First-principles data

B3LYP gives La2Si2O7 [Fd-3m] a calculated band gap of 6.13 eV.
HSE06 predicts that Tl2GeClBr3 [Immm] has a calculated smallest direct gap of 1.576 eV and a median energy of the optical transitions of 5.467 eV.
r²SCAN gives Zr3NbAl2C2 [P-3m1] (P-3m1 order with 17% unlike pairs) a density of states within about 0.4 eV of the Fermi level of 0.355 states/eV per atom and an energy relative to the P3m1 order of -0.170 meV/atom.
LAK predicts that CdInAlSe4 [I-4] (remark: doubtful: it includes the strain energy of another functional's geometry) has a formation energy of -0.87 eV per atom.
PBEsol gives ZrTi2Si3 [I4/mmm] a volume of 16.7 Å³ per atom.
r²SCAN gives Zr4N3 [Cmmm] (ε_biax = -1.2% in the (001) plane) a longest distance from N to its first shell of neighbours of 2.296 Å and a strain normal to the (001) plane of 0.894 %.
PET-OMat-S (machine-learned potential) predicts that BiY2S [Fd-3m] has a longitudinal speed of sound in a polycrystal of 4.119 km/s, a transverse speed of sound in a polycrystal of 2.334 km/s and an elastic Debye temperature of 260.1 K.
r²SCAN+D3(BJ) gives C8H5NiS5 [P21] (at 6 GPa) a lowest optical phonon at the zone centre (negative if imaginary) of 37.52 cm⁻¹.
BLYP predicts that SnZn2O4 [I-42d] (pressurized to 2.5 GPa) has a calculated smallest direct gap of 1.294 eV.
r²SCAN+D3(BJ) predicts that beta-GaS (uniaxial strain ∥ [11-20]: -1.5%) has a mean electron effective mass of 0.46 electron masses.
PET-OMat-S (machine-learned potential) gives Sn4MgSr3Ba4 [Pm] (remark: without LO-TO splitting) a highest zone-center phonon frequency of 164 cm⁻¹.
r²SCAN gives CrCs2ClBr5 [I4mm] (ε_biax = +2.4% in the (001) plane) a strain normal to the (001) plane of -3.123 %.